Simulation summary

Compound  Theory  Formation energy [eV/atom]
MAX-phase V2CGe  PBEsol  -0.59